First-principles data

formula & case & functional & remark & dTS(Zn–O) of the bond formed in the reaction [Å] & dTS(C–Al) of the bond formed in the reaction [Å] & Zn–C separation at the saddle point for the bond that breaks [Å] & lower bound on the saddle-point imaginary frequency [1/cm] \\
\hline
amorphous Al2O3 with 7.2 OH/nm² & reaction ZnEt2 → ZnEt* + Et* (ZnEt2 = diethylzinc), 1.11 nm² of surface per supercell & r2SCAN+rVV10 & one patch of a glass that a learned potential made; other bonds change too; the slab has a lower form & 2.15 & 2.08 & 2.56 & 40 \\